First-principles data

| Compound | Space group | Functional | Result |
|---|---|---|---|
| Ir3TeBr7 | R3m | r2SCAN+rVV10 | volumetric mass density 7.21 g cm⁻³; signed distance to the hull of all other phases (positive above) 30 meV/atom; cohesive energy 3.59 eV per atom |
| KMnTe2 | I-4m2 | r2SCAN+rVV10 | highest magnetic moment on any atom 4.12 μ_B; magnetisation μ_0M 0.36 T; absolute spin polarisation at the Fermi level 100 %; ferromagnetic stabilization energy relative to the lowest competing magnetic order 29.6 meV per magnetic atom |